Simulation summary

1. rhombohedral GaCdI3 in R-3: r2SCAN+rVV10 net magnetic moment μ 0.00 μ_B/atom
2. hexagonal Mg3Li4Na3Cl13 in P63: HSE calculated band gap 6.23 eV
3. orthorhombic InHSe2 in Cmc21: HSE calculated smallest direct gap 1.94 eV
4. trigonal NbHg3F6 in P-31m: rev-vdW-DF2 density ρ 7.76 g/cc, ΔE vs. competing phases -43 meV atom⁻¹, Fermi-level density of states 0.09 per eV per atom
5. CsZn2AsTe in I4mm: r²SCAN density ρ 5.39 g/cc, ΔE vs. competing phases 1 meV atom⁻¹, cohesive energy 2.41 eV/atom
6. rhombohedral KNbB2O6 in R-3: optB86b-vdW density ρ 3.34 g/cc, ΔE vs. competing phases 26 meV atom⁻¹
7. SnGeS2 in Pmn21: r²SCAN calculated EP at the smallest direct gap 0.64 eV, calculated optical absorption edge minus bandgap 0.43 eV
8. trigonal In4ZnPd6Li in P-3m1: r²SCAN average volume per atom 16.4 Å³/atom
9. tetragonal Pt3LaB in P4mm: r2SCAN, from the Fermi surface average Drude plasma frequency 3.60 eV
10. CaIn2P2 in P-3m1: HSE calculated smallest direct gap 1.75 eV
11. monoclinic ScBr3Cl2 in C2/m: r2SCAN+rVV10 (remark: without LO-TO splitting) highest-frequency Γ mode without LO–TO splitting 323 cm⁻¹
12. tetragonal Cd3Pt in P4/mmm: r2SCAN, from the optical spectrum ħω_p (Drude) 8.09 eV
13. monoclinic Al3FrO5 in C2/c: r²SCAN average volume per atom 17.1 Å³/atom
14. tetragonal Ga2CuZr in P4/mmm: GGA-PBEsol formation energy -0.48 eV/atom
15. monoclinic Li6O4 in C2/m, temperature: 300: Boltzmann equation in PET-MAD, on a structure that the potential relaxed and DFT didn't mean LTC at room temperature (phonon Boltzmann equation, machine-learned force field) 7.37 W/m·K, lattice contribution to the thermal conductivity at room temperature, maximum over all directions (Boltzmann transport, machine-learnt potential) 8.60 W/m·K, MLIP-BTE phonon thermal conductivity at room temperature, minimised over all directions 5.44 W/m·K, anisotropy factor κ_lat(max)/κ_lat(min) at room temperature from the BTE with MLIP force constants 1.58, orientation-averaged phonon thermal conductivity at room temperature excluding phonon-isotope scattering (BTE with MLIP force constants) 7.43 W/m·K, mean relative phonon linewidth at room temperature (BTE, machine-learning potential) 3.6 %
16. tetragonal PbCd2Zr in P4/mmm: anisotropic Eliashberg theory in PBEsol superconducting critical temperature Tc (anisotropic Migdal–Eliashberg) 0.2 K
17. cubic Fe in Im-3m, ISPIN = 1: r²SCAN density ρ 9.14 g/cc, cohesive energy 3.61 eV/atom, Fermi-level density of states 2.646 per eV per atom; vs measured: Fe (Im-3m): cohesive energy = 4.31 eV per atom (sublimation energy); Fe (α (bcc), Im-3m): density = 7.86 g/cm³
18. RbNaNb2O6 in Amm2: r²SCAN average volume per atom 13.0 Å³/atom
19. trigonal PaNaKr2Cl6 in P312: r2SCAN+rVV10 formation energy -1.75 eV/atom
20. monoclinic MoNbSeS2 in P21/m: r²SCAN width of the spectral range with hyperbolic behavior 0.36 eV, chroma C* 3, lightness in CIE L*a*b* colour space 67, CIELAB a* 2, b* -2, minimum plasma energy over polarizations 1.02 eV
21. Na2LiFeF6 in Fm-3m: r2SCAN+U net magnetic moment μ 0.00 μ_B/atom
22. 1T-Sc2CCl2: r2SCAN+D4 calculated band gap 1.12 eV
23. cubic GaFe3H in Pm-3m: r²SCAN average volume per atom 10.1 Å³/atom
24. tetragonal In4Sr in I4/mmm, wavelength: 633, thickness: 10: GGA-PBEsol minimum plasma energy over polarizations 2.74 eV, ratio of the two largest principal plasma energies (smaller/larger) 1, R at 633 nm 62 %, plasmonic quality factor −ε1/ε2 at 633 nm 0.07, lightness in CIE L*a*b* colour space 85, CIELAB a* -2